DFT results

Compound  Space group  Case  Method  Reflectance at 589 nm [%]  Refractive index at 589 nm  k at 589 nm  Refractive index at 193 nm  k at 193 nm
tetragonal Ta-Mn-Co compound Ta5Mn4Co  P4/mmm  at 16 GPa  DFT-r2SCAN  55.93  5.000  3.063  1.544  3.205